DFT results

| compound | space group | case | method | remark | result |
|---|---|---|---|---|---|
| Ba<sub>3</sub>SrFe<sub>2</sub>O<sub>9</sub> | P-3m1 | V<sub>O</sub><sup>0</sup> center (6-fold site), 45 atoms per supercell | optB88-vdW | not the ground state; doubtful: the moment doesn't fit the electron count, so bands are partly filled on this k-mesh | net μ<sub>spin</sub> per cell 19.36 μ_B; maximum local spin moment 2.793 μ_B |
| HPbOI | Pnma | (010) surface, 4.2 Å film | vdW-DF-C09 | - | electron affinity 2.77 eV |
| Hf<sub>2</sub>NbVN<sub>4</sub> | Cm | - | r²SCAN | - | V/N 10.9 Å³ per atom |
| La<sub>2</sub>Pd<sub>2</sub>ZnSn | Pmc2<sub>1</sub> | - | r2SCAN+SOC | - | DOS within ~0.4 eV of E<sub>F</sub> 0.587 states/eV per atom |
| V<sub>2</sub>TiO<sub>5</sub> | Cmcm | - | r²SCAN | - | formation energy -2.89 eV/atom |
| MnPt<sub>4</sub>Pd<sub>3</sub> | I4/mmm | Pt<sub>Mn</sub><sup>0</sup> center, 32 atoms per supercell | r²SCAN | - | DOS within ~0.4 eV of E<sub>F</sub> 1.101 states/eV per atom; spin polarization around the Fermi energy -5.62 %; maximum local spin moment 4.206 μ_B |
| YRh2As2 | P4/nmm | (100) surface, 4.2 Å film | r²SCAN | - | WF 4.32 eV |
| ScHfIr<sub>2</sub> | I4/mmm | - | r²SCAN | - | DOS within ~0.2 eV of E<sub>F</sub> 0.415 states/eV per atom; Fermi velocity averaged over the Fermi surface 5.750 10⁵ m/s |
| HfRh2Zn | P4/mmm | neutral Rh vacancy, 32-atom cell, from the pure elements | r²SCAN | - | formation energy E<sub>f</sub> 2.91 eV |
| ScAgTe<sub>2</sub>O<sub>8</sub>(010) surface | Cmmm | 7.1 Å thick layer | r²SCAN | - | mean nearest-neighbour distance 1.973 Å; separation of the film's two opposite outermost atomic planes 6.370 Å; min. internuclear distance 1.889 Å |
| Ag<sub>4</sub>SnBi | F-43m | V<sub>Ag</sub><sup>0</sup> center, 24 atoms per supercell | r²SCAN | - | DOS within ~0.4 eV of E<sub>F</sub> 0.350 states/eV per atom |
| Mn<sub>4</sub>FeGe<sub>3</sub> | P-31m | Mn<sub>i</sub><sup>0</sup> center, 32 atoms per supercell | HSE03 | - | DOS within ~0.4 eV of E<sub>F</sub> 0.400 states/eV per atom; spin polarization around the Fermi energy -36.71 %; net μ<sub>spin</sub> per cell 67.28 μ_B; maximum local spin moment 3.805 μ_B |